Simulation summary

r²SCAN gives Hf on Si's site next to Si on N's site in β-Si3N4 (P63/m) (in its lowest form at each charge) (remark: not checked against measurements) a defect relaxation volume in charge state -2 at E_F = E_VBM of 14.8 Å3 and a relaxation volume for q = -2, E_F at the CBM of 10.2 Å3.

r2SCAN+rVV10 predicts that a single oxygen vacancy near the interface between (100)-oriented orthorhombic Hf0.5Zr0.5O2 and the amorphous Al2O3 beneath it (5.9 Å into the orthorhombic Hf0.5Zr0.5O2 from interface 1, total charge 0, reaction: among the atoms of the O vacancy + H2, a step that breaks Zr-H and Hf-H and forms Hf-H) (remark: one path at one site in one model; a more direct path may be much lower; the start was held apart, and is no minimum; a doubtful saddle; no saddle lies above both ends; not checked against measurements) has an activation energy of the forward reaction of 0.00 eV.